formula & space group & case & method & remark & mean electron effective mass [m_e] & experiment \\
\hline
Mg6 S1 Se6 Sn1 & R3m & - & DFT-PBEsol & - & 0.28 & - \\
Sc2GeTe4 & Fd-3m & - & DFT-HSE06 & - & 0.39 & - \\
magnesium lanthanum scandium oxide MgLaScO4 & Aem2 & - & SCAN & - & 1.12 & - \\
Si3H10Cl2N2O4 & P-1 & - & rVV10 & doubtful & 1.60 & - \\
orthorhombic-I HfO2 & Pbca & [001], [010] shear strain component = +3% & DFT-r2SCAN & - & 1.20 & - \\
orthorhombic Bi2Se3 & Pnma & (001)-plane biaxial strain: -0.75% & DFT-r2SCAN & - & 0.30 & unstrained Bi2Se3 (R-3m): electron mass = 0.155 m_e \\
C5H8NO3PSe & P21/c & - & rVV10 & doubtful & 7.41 & - \\
Cd2 S2 Se3 Te1 Zn4 & Cm & -2% uniaxial deformation along [001] & DFT-r2SCAN & - & 0.13 & - \\